the reaction Ru(EtCp)2* → Ru(cyclo[C(CHCH3)CHCHCHCH])(EtCp)* + H* on Ru(10-11) was studied in rev-vdW-DF2 (remark: this method missed its lab check), where its barrier height from the adsorbed reactant to the transition state equals 0.37 eV and its transition-state energy referenced to the vapour-phase reactant equals -1.29 eV.